Calculated properties

According to r²SCAN+U, orthorhombic MnRbFr2O4 (space group Imm2) has a DOS effective mass m_d* of the conduction band of 4.4 m_0, an effective density of states at the conduction band edge at 300 K of 2.3e+20 cm⁻³, an energy separation to the next conduction band of the same spin of 0.10 eV, a m_h* of 21 m_0, a hole density-of-states effective mass of 16 m_0 and a hole effective density of states (Nv) at 300 K of 1.7e+21 cm⁻³.

At the DFT-r2SCAN level, tetragonal RuCr4Nb5 (space group P4/mmm) shows a G-modulus of 64.5 GPa, a Young's modulus E of 175 GPa, a Poisson's ratio (μ) of 0.35, a mass per unit volume of 8.54 g/cm3, a bulk modulus of 199 GPa and a universal elastic anisotropy index of 1.6.